bismuth-doped Hf₀.₅Zr₀.₅O₂ in the polar Pca2_1 phase, Bi on 12.5% of cation sites with compensating V_O on 3.12% of O sites, stress-free, one SQS (Hf₁₄Zr₁₄Bi₄O₆₂), homogeneous switching, polar layers become spacers and spacers become polar by DFT (PBEsol) (remark: the same calculation in r2SCAN+rVV10 missed its lab check; real films switch at far lower fields) → intrinsic coercive field from the path's steepest slope (forward) 9.9 MV/cm, intrinsic coercive field from the path's steepest slope (backward) 2.6 MV/cm
polar o-HfO₂ with 6.25% of the cations replaced by Si, stress-free, one SQS (Hf₃₀Si₂O₆₄), homogeneous switching, polar layers become spacers and spacers become polar by DFT-LDA (remark: the same calculation in r2SCAN+rVV10 missed its lab check; real films switch at far lower fields) → intrinsic coercive field from the path's steepest slope (forward) 13.9 MV/cm, intrinsic coercive field from the path's steepest slope (backward) 13.8 MV/cm
magnesium-doped ZrO₂ in the polar Pca2_1 phase, Mg on 3.12% of cation sites with compensating V_O on 1.56% of O sites, ε = +1% (biaxial), (111) film, Zr₃₁MgO₆₃ SQS supercell, uniform P reversal along the tetragonal-mediated path by r2SCAN meta-GGA (remark: the same calculation in r2SCAN+rVV10 missed its lab check; real films switch at far lower fields) → intrinsic coercive field from the path's steepest slope (forward) 8.1 MV/cm, intrinsic coercive field from the path's steepest slope (backward) 5.8 MV/cm
charge-compensated La/Gd co-doped polar orthorhombic HfO₂ (Pca2_1) with La on 3.12% and Gd on 3.12% of cation sites and vacancies on 1.56% of O sites, unstressed, one Hf₃₀LaGdO₆₃ SQS, uniform polarization inversion, polar → tetragonal → reversed polar by r2SCAN+rVV10 (remark: this method missed its lab check; the tetragonal structure is distorted; real films switch at far lower fields) → intrinsic coercive field from the path's steepest slope (forward) 17.4 MV/cm, intrinsic coercive field from the path's steepest slope (backward) 12.4 MV/cm
Ca-Si co-doped wurtzite AlN with 8.33% Ca and 8.33% Si on the cation sites, Al₄₀Ca₄Si₄N₄₈ SQS (one configuration), (0001) film strained biaxially by +3%, homogeneous +P to -P or reverse switching through the layered hexagonal structure by r2SCAN+rVV10 (remark: this method missed its lab check; real films switch at far lower fields) → intrinsic coercive field from the path's steepest slope (forward) 27.5 MV/cm, intrinsic coercive field from the path's steepest slope (backward) 27.8 MV/cm
polar orthorhombic (Pca21) ZrO2 with Mn on 3.12% of the cation sites and compensating vacancies on 1.56% of the O sites, stress-free, one quasi-random Zr31MnO63 cell, uniform polarization reversal with the polar and spacer layers swapping roles by r2SCAN meta-GGA (remark: the same calculation in r2SCAN+rVV10 missed its lab check; real films switch at far lower fields) → intrinsic coercive field from the path's steepest slope (forward) 8.9 MV/cm, intrinsic coercive field from the path's steepest slope (backward) 7.3 MV/cm
yttrium-doped Hf₀.₅Zr₀.₅O₂ in the polar Pca2_1 phase, Y on 6.25% of cation sites with compensating V_O on 1.56% of O sites, ε = -1% (biaxial), (111) film, Hf₁₅Zr₁₅Y₂O₆₃ SQS supercell, uniform P reversal along the tetragonal-mediated path by r2SCAN+rVV10 (remark: this method missed its lab check; probably an upper bound; real films switch at far lower fields) → intrinsic coercive field from the path's steepest slope (forward) 9.9 MV/cm, intrinsic coercive field from the path's steepest slope (backward) 9.0 MV/cm
wurtzite ZnO, (0001) film at -3% biaxial strain, uniform polarization reversal through the layered hexagonal structure by DFT-LDA (remark: the same calculation in r2SCAN+rVV10 missed its lab check; real films switch at far lower fields) → intrinsic coercive field from the path's steepest slope (forward) 51.5 MV/cm, intrinsic coercive field from the path's steepest slope (backward) 51.5 MV/cm
wurtzite GaN with 33.3% Sc on the cation sublattice, Ga₃₂Sc₁₆N₄₈ SQS (one configuration), (0001) film strained biaxially by -1%, homogeneous +P to -P or reverse switching through the layered hexagonal structure by r2SCAN meta-GGA (remark: the same calculation in r2SCAN+rVV10 missed its lab check; real films switch at far lower fields) → intrinsic coercive field from the path's steepest slope (forward) 29.3 MV/cm, intrinsic coercive field from the path's steepest slope (backward) 29.3 MV/cm
lead-doped Hf₀.₅Zr₀.₅O₂ in the polar Pca2_1 phase, Pb on 9.38% of cation sites with compensating V_O on 4.69% of O sites, zero pressure, single Zr₁₅Hf₁₄Pb₃O₆₁ SQS realization, uniform (no nucleation or domain walls) switching via Pbcm with through-plane O displacement past the cations by DFT (PBEsol) (remark: the same calculation in r2SCAN+rVV10 missed its lab check; real films switch at far lower fields) → intrinsic coercive field from the path's steepest slope (forward) 14.4 MV/cm, intrinsic coercive field from the path's steepest slope (backward) 15.1 MV/cm
strontium-doped ZrO₂ in the polar Pca2_1 phase, Sr on 3.12% of cation sites with compensating V_O on 1.56% of O sites, ε = +1% (biaxial), (111) film, Zr₃₁SrO₆₃ SQS supercell, uniform P reversal along the tetragonal-mediated path by r2SCAN+rVV10 (remark: this method missed its lab check; real films switch at far lower fields) → intrinsic coercive field from the path's steepest slope (forward) 7.7 MV/cm, intrinsic coercive field from the path's steepest slope (backward) 4.1 MV/cm
Lu,Ta-codoped polar orthorhombic ZrO₂ (Pca2₁) with 12.5% Lu and 12.5% Ta on the cation sites, stress-free, one SQS (Zr₂₄Lu₄Ta₄O₆₄), homogeneous switching, polar layers become spacers and spacers become polar by DFT (PBEsol) (remark: the same calculation in r2SCAN+rVV10 missed its lab check; another path to the same state is lower; real films switch at far lower fields) → intrinsic coercive field from the path's steepest slope (forward) 12.8 MV/cm, intrinsic coercive field from the path's steepest slope (backward) 13.6 MV/cm